First-principles data

According to HSEsol, chalcopyrite silver aluminium selenide has a calculated band gap of 2.24 eV. Measurements on it find a band gap of 2.55 eV (chalcopyrite).
According to r2SCAN+rVV10, Ac2ThO4Br2 (P-3m1) has a calculated band gap of 4.43 eV.
At the r²SCAN level, Na₂NbO₆Ta (R3, no. 146) shows a calculated band gap of 3.29 eV.
According to r²SCAN, Cr₂NbO₈Ta (P2, no. 3) has a calculated band gap of 2.02 eV.
At the HSE06 level, double perovskite AgAuCl₆Cs₂ (I4/mmm, no. 139) shows a calculated band gap of 1.80 eV.
According to r²SCAN, CoRuAs4 (C2/m) has a calculated band gap of 0.00 eV.
At the r²SCAN level, TiW2O6 (P42/mnm) shows a calculated band gap of 0.00 eV.
At the HSEsol level, BeNaSb (P4/nmm, no. 129) shows a calculated band gap of 1.06 eV.